Simulation summary

1. Mo1 Re1 S1 Se3 (space group P3m1, No. 156): PBE+D3(BJ) cell parameter a 3.239 Å, cell parameter along the c axis 12.43 Å, density 8.106 g/cm^3, average nearest-neighbor distance 2.476 Å
2. B1 sodium bromide, under biaxial strain of +0.75% in the (111) plane: GGA-PBE E(ε) − E(0) 0.157 meV atom⁻¹, direction-averaged in-plane stress σip (positive for tension) 0.257 GPa
3. Sn (tin) (space group Imma, No. 74): GGA-PBEsol density 7.343 g/cm^3, average nearest-neighbor distance 3.020 Å, cell parameter a 5.655 Å, lattice constant b 5.993 Å, cell parameter along the c axis 3.168 Å, mean distance d_avg of the 6 nearest atoms from the Sn site 3.087 Å [experimental value: Sn (I41/amd): density = 7304 kg/m³, or 7.304 g/cm³ (293 K)]
4. Hg3 S1 Se5 Zn3 (space group P3m1, No. 156): RPBE heat of formation -0.55 eV per atom